## CF₂ adsorbed on hydroxylated α-Al₂O₃(0001), with 5.1 terminal OH and 5.1 bridging OH per nm², coverage 0.73 per nm², reacted: CHF2 (with H from the surface, on O)
r2SCAN+rVV10 results
remark: not checked against measurements; other products may be lower
reactive adsorption energy from the gas (negative if exothermic): -3.26 eV

## GaEt3 adsorbed on fluorinated rutile SnO2(110), with 4.7 terminal F and 4.7 bridging F per nm², coverage 0.78 per nm², reacted: split into GaC4H10 (on F) and C2H5 (on F), 1 Ga-C bond opened
r2SCAN+rVV10 results
remark: not checked against measurements; electrons probably enter the slab's conduction band, so it's sensitive to the cell and method; depends on the slab's thickness; other products may be lower
reactive adsorption energy from the gas (negative if exothermic): -2.52 eV

## H2O2 adsorbed on hydroxylated wurtzite ZnO(0001), with 5.6 bridging OH per nm², coverage 0.92 per nm², reacted: split into O2H (on Zn) and H (on O), 1 O-H bond opened
rev-vdW-DF2//r2SCAN+rVV10 results
remark: not checked against measurements; the slab has an unscreened polarization field; other products may be lower
reactive adsorption energy from the gas (negative if exothermic): -1.63 eV

## SOCl2 adsorbed on bare monoclinic HfO2(-111), coverage 0.76 per nm², reacted: split into SOCl (on Hf and O) and Cl (on Hf), 1 S-Cl bond opened
r2SCAN+rVV10 results
remark: not checked against measurements; other products may be lower
reactive adsorption energy from the gas (negative if exothermic): -3.23 eV

## O₂ on the clean WC(0001) surface, W-terminated, coverage 1.14 per nm², reacted: split into 2 × O (on W), 1 O-O bond opened
r2SCAN+rVV10 results
remark: this method missed its lab check; other products may be lower
reactive adsorption energy from the gas (negative if exothermic): -9.84 eV

## ZnEt2 adsorbed on bare Re(0001), coverage 0.95 per nm², reacted: split into ZnC2H5 (on Re) and C2H5 (on Re), 1 Zn-C bond opened
rev-vdW-DF2 results
remark: the same calculation in r2SCAN+rVV10 missed its lab check
reactive adsorption energy from the gas (negative if exothermic): -2.48 eV

## Si₂H₆ on Si(100)-(2×1) where every dimer carries one NH₂ on one atom and one H on the other, the NH₂ always on the same side of the row, coverage 0.85 per nm², reacted: split into SiNH5 (with NH2 from the surface, unbound) and SiH3 (on Si), 1 Si-Si bond opened
rev-vdW-DF2//r2SCAN+rVV10 results
remark: not checked against measurements; other products may be lower
reactive adsorption energy from the gas (negative if exothermic): -0.60 eV

## acetylacetone (enol) adsorbed on AlN(10-10), with one NH2 on each top Al and one H on each top N, coverage 1.08 per nm², reacted: split into C5H7O2 (unbound) and H (on N), 1 O-H bond opened
ωB97M-V//r2SCAN+rVV10 results
remark: not checked against measurements; other products may be lower
reactive adsorption energy from the gas (negative if exothermic): -1.22 eV

## hexacarbonyl(tert-butylacetylene)dicobalt adsorbed on pristine Ti(0001), coverage 0.84 per nm², reacted: 1 of its Co on 3 Ti, 1 of its O on 1 Ti, 5 of its C on 3 Ti, 4 of its O on 3 Ti, 1 of its Co on 2 Ti, rearranged, and in the adsorbate 1 Co-Co bond opened and 1 C-C and 1 Co-C bonds formed
r2SCAN+rVV10 results
remark: this method missed its lab check; the slab's magnetism is unchecked; the slab's magnetism is probably much exaggerated; other products may be lower
reactive adsorption energy from the gas (negative if exothermic): -15.09 eV

## SiH₂I₂ on hydroxylated bixbyite In₂O₃(111) with 3.4 bridging OH per nm², coverage 0.56 per nm², reacted: split into SiH2 (on O) and 2 × I (on In), 2 I-Si bonds opened
HSE06-D3//r2SCAN+rVV10 results
remark: not checked against measurements; other products may be lower
reactive adsorption energy from the gas (negative if exothermic): -4.10 eV

## XeF₂ on clean GaN(10-10), coverage 1.01 per nm², reacted: split into Xe (unbound) and 2 × F (on Ga), 2 Xe-F bonds opened
ωB97M-V//r2SCAN+rVV10 results
remark: not checked against measurements; other products may be lower
reactive adsorption energy from the gas (negative if exothermic): -5.33 eV

## XeF2 adsorbed on bare MgO(100), coverage 0.71 per nm², reacted: split into Xe (unbound) and 2 × F (on Mg), 2 Xe-F bonds opened
RPBE-D3//r2SCAN+rVV10 results
remark: not checked against measurements; other products may be lower
reactive adsorption energy from the gas (negative if exothermic): -0.98 eV

## SiH3(NMe2) adsorbed on Ge(100)-(2×1), with one SH and one H on each dimer, and every SH on the same side of the row, coverage 0.78 per nm², reacted: SiC2H10N (with H from the surface, unbound)
HSE06-D3//r2SCAN+rVV10 results
remark: not checked against measurements; other products may be lower
reactive adsorption energy from the gas (negative if exothermic): -0.72 eV